crystal	symmetry	case	method	remark	result
Pb₂ZrTiO₆	R3m	As_O, Wyckoff site 9b, coordinated by 1 Zr, 1 Ti and 1 Pb at an average distance of 2.19 Å	DD-RSH-CAM	-	nearest-neighbor As-O distance (charge state +5) 1.74 Å; distance of the As atom from the lattice site, charge +5 1.92 Å; nearest-neighbor As-Ti distance (charge state -1) 2.37 Å; distance of the As atom from the lattice site, charge -1 0.24 Å
ferroelectric LiTaO₃	-	As_Li	hybrid DFT (HSE06)	this charge state isn't settled	nearest-neighbor As-O distance (charge state +4) 1.81 Å; distance of the As atom from the lattice site, charge +4 0.27 Å; nearest-neighbor As-O distance (charge state +2) 1.93 Å; distance of the As atom from the lattice site, charge +2 0.22 Å
m-ZrO₂	-	As_Zr	DD-RSH-CAM	-	nearest-neighbor As-O distance (charge state +1) 1.74 Å; distance of the As atom from the lattice site, charge +1 0.24 Å; nearest-neighbor As-O distance (charge state -1) 1.79 Å; distance of the As atom from the lattice site, charge -1 0.45 Å
HfZrO4	P21	interstitial As, an ordered alloy	DFT (r2SCAN)	-	nearest-neighbor As-O distance (charge state +5) 1.81 Å; nearest-neighbor As-O distance (charge state +3) 1.74 Å; nearest-neighbor As-O distance (charge state +1) 1.85 Å; nearest-neighbor As-O distance (charge state -1) 1.87 Å